[detailed balance with unit sticking on r2SCAN+rVV10//rev-vdW-DF2] CH3OH adsorbed on Mo/Si-terminated tetragonal MoSi2(110) (remark: the same calculation in rev-vdW-DF2 missed its lab check on binding energies): log₁₀ of the desorption rate coefficient in s⁻¹ at 200 °C = 6.7, log₁₀ of the desorption rate coefficient in s⁻¹ at 300 °C = 8.3, log₁₀ of the desorption rate coefficient in s⁻¹ at 400 °C = 9.4
[HSE06 ΔSCF on r2SCAN geometries] In-Zn-O in the amorphous phase (In:Zn at. ratio 1:2), Zn atom (with a share of the trapped electrons; neighbours O at 1.98, 2.03 and 2.19 Å; nearest metal Zn at 2.60 Å; 1.46 Å from the defect) at an O vacancy with one H 2.9 Å away (charge -1; as H on metal; the missing O was bonded to 4 Zn; the metals nearest to the vacant site are Zn at 1.5 Å, Zn at 1.6 Å, Zn at 1.8 Å, Zn at 2.3 Å and Zn at 3.2 Å) (remark: not checked against measurements; a learned potential made the glass; it may ionize in a larger cell; metals trap two of the electrons, and in HSE06 such forms are almost never as stable as charge +1; without the cell's charged background, about 0.2 eV higher per unit of positive charge): ΔBE(Zn 2p) relative to the Zn mean in the defect-free film = -0.09 eV